DFT results

PBE+D3(BJ) gives Cl(S) in In2Ga2SSe3 [P3m1] (1 in 4) a unit-cell edge length a of 3.886 Å, a c of 16.21 Å, a mean distance between the dopant and its 3 nearest neighbours of 2.637 Å and a per-atom volume change ΔV/V_0 of 1.516 %.

TPSS gives a 2D form of SnZnTe2 [R3m] (1 layer) (remark: doubtful) an E_vac − E_CBM of 3.7 eV.

optB88-vdW gives WMoS2Se2 [Cm] (remark: doubtful) an average electron effective mass of 0.72 m_0.

DFT-LDA predicts that a film with its surfaces parallel to the (010) planes of Ti2GaSi (about 10 Å thick (on the ordered crystal's own axes), with Al for the outermost Ga) (remark: doubtful) has a work function φ of 4.3 eV.